Calculated properties

Formula; System; Method; Remark; ¹⁷O quadrupole coupling C_Q (eQV_zz/h) [MHz]
amorphous InGaZnO4 (cooled at 270 K/ps); "O atom (bonded to 2 In and 2 Ga; 3.42 Å from the defect) at an O vacancy (charge +2; the missing O was bonded to 1 In, 1 Ga and 2 Zn; nearest metals In at 2.4 Å, Zn at 2.4 Å, Ga at 2.6 Å, Zn at 3.0 Å and Zn at 3.2 Å)"; HSE06 on r²SCAN geometries; "such values missed their lab check; a learned potential made the glass; the sign means little, as η is near 1"; 3.84